First-principles data

DFT (r2SCAN) predicts that trigonal SnTe2 (space group P-3m1) has a mass density of 6.03 g/cm3, a decomposition energy ΔE_d (compound minus competing phases) of 48 meV atom⁻¹, an atomisation energy per atom of 2.73 eV per atom and a total DOS at the Fermi energy of 0.29 per eV per atom.
r²SCAN+rVV10 predicts that monoclinic Cs2SiSe3 (space group C2/m) has a mass density of 4.06 g/cm3, a decomposition energy ΔE_d (compound minus competing phases) of -34 meV atom⁻¹ and an atomisation energy per atom of 3.60 eV per atom.
DFT (r2SCAN) predicts that La7Al4B36 (space group I4/mmm) has a mass density of 4.58 g/cm3, a decomposition energy ΔE_d (compound minus competing phases) of 19 meV atom⁻¹, an atomisation energy per atom of 6.22 eV per atom and a total DOS at the Fermi energy of 0.17 per eV per atom.
r²SCAN+rVV10 predicts that rhombohedral CaCdTe2 (space group R-3m) has a mass density of 5.65 g/cm3, a decomposition energy ΔE_d (compound minus competing phases) of 107 meV atom⁻¹ and an atomisation energy per atom of 3.24 eV per atom.
r²SCAN+rVV10 predicts that rhombohedral Pd2SbTe6 (space group R-3) has a mass density of 7.69 g/cm3, a decomposition energy ΔE_d (compound minus competing phases) of 27 meV atom⁻¹, an atomisation energy per atom of 3.21 eV per atom and a total DOS at the Fermi energy of 0.51 per eV per atom.
DFT (r2SCAN) predicts that Ca3IrN (space group Pnma) has a mass density of 5.25 g/cm3, a decomposition energy ΔE_d (compound minus competing phases) of 176 meV atom⁻¹ and an atomisation energy per atom of 4.18 eV per atom.
r²SCAN+rVV10 predicts that triclinic Tl4HfSe4 (space group P-1) has a mass density of 8.44 g/cm3, a decomposition energy ΔE_d (compound minus competing phases) of -15 meV atom⁻¹ and an atomisation energy per atom of 3.83 eV per atom.
DFT (r2SCAN) gives Bi7O8(SO4)3 (space group P1) a mass density of 7.89 g/cm3 and an atomisation energy per atom of 4.13 eV per atom.
r²SCAN+U gives Sr3FeGaO6 (space group Cmmm) a mass density of 5.32 g/cm3 and a decomposition energy ΔE_d (compound minus competing phases) of 11 meV atom⁻¹.
DFT (r2SCAN) predicts that hexagonal SrNb3O6 (space group P-6) has a mass density of 5.37 g/cm3, a decomposition energy ΔE_d (compound minus competing phases) of 84 meV atom⁻¹, an atomisation energy per atom of 6.61 eV per atom and a total DOS at the Fermi energy of 0.19 per eV per atom.
DFT (r2SCAN) gives cubic Cd6HfO8 (space group Fm-3m) a mass density of 7.88 g/cm3, a decomposition energy ΔE_d (compound minus competing phases) of 67 meV atom⁻¹ and an atomisation energy per atom of 4.07 eV per atom.
DFT (r2SCAN) gives Mg2Ir4Hg2Al (space group I4/mmm) (no spin) a mass density of 14.58 g/cm3, an atomisation energy per atom of 4.28 eV per atom and a total DOS at the Fermi energy of 0.396 per eV per atom.
r²SCAN+U gives rhombohedral LaCoO3 (space group R-3c) a mass density of 7.31 g/cm3 and a decomposition energy ΔE_d (compound minus competing phases) of -27 meV atom⁻¹. Experimentally, it has a density of 7280 kg/m³ (298 K, theoretical density from lattice constants).
DFT (r2SCAN) gives Mg2Ti2C (space group P-3m1) a mass density of 3.11 g/cm3, a decomposition energy ΔE_d (compound minus competing phases) of 0 meV atom⁻¹, an atomisation energy per atom of 4.53 eV per atom and a total DOS at the Fermi energy of 0.46 per eV per atom.
DFT (r2SCAN) gives tetragonal NpOTe (space group P4/nmm) a mass density of 9.20 g/cm3, a decomposition energy ΔE_d (compound minus competing phases) of -13 meV atom⁻¹, an atomisation energy per atom of 5.64 eV per atom and a total DOS at the Fermi energy of 0.03 per eV per atom.
r²SCAN+rVV10 gives orthorhombic PbO (space group Aem2) a mass density of 9.91 g/cm3, a decomposition energy ΔE_d (compound minus competing phases) of 36 meV atom⁻¹ and an atomisation energy per atom of 4.21 eV per atom. In the lab, PbO (phase not stated) shows a cohesive energy of 661.5 kJ/mol (standard enthalpy of atomisation at 298 K). In the lab, PbO (red, tetragonal, P4/nmm) shows a density of 9.27 g/cm³ (high purity, occluded air removed in vacuo).